Calculated properties

According to r2SCAN, Ba2Mg2As2O in P63/mmc has a V/N of 25.0 Å^3/atom.

At the LDA level, Ga3AlSb4 in #6 shows a calculated electronic band gap of 0.00 eV.

At the PBEsol level, Na2SrSbF in #123 (remark: doubtful) shows a static dielectric constant of 25.0.

According to LDA, CaNi4GeP2 in #123 has a calculated electronic band gap of 0.00 eV.

At the MS0 level, TaRuC in #189 shows a near-Fermi-level density of states (DOS, window half-width ≈ 0.2 eV) of 0.504 states/eV per atom.

According to PBE0, Ba2CN2I2 in #12 has a calculated electronic band gap of 5.49 eV.

According to LDA, ZrTiNi6 in #65 has a V/N of 11.7 Å^3/atom.

According to rev-vdW-DF2, 3R-MoS2 in R3m (at 1 GPa) has a ΔV/V_0 of -2.210 %.

At the r2SCAN level, YScGa2N4 in P4mm (remark: without LO-TO splitting) shows a highest-frequency Γ mode without LO–TO splitting of 797 cm^-1.

At the HSE06 level, W3Ge5As in #5 shows a V/N of 15.1 Å^3/atom.

At the AM05 level, Ti4N5 in #87 shows a near-Fermi-level density of states (DOS, window half-width ≈ 0.2 eV) of 0.232 states/eV per atom.

According to r2SCAN, BaTaN3 in #63 has a formation energy per atom of -0.94 eV per atom.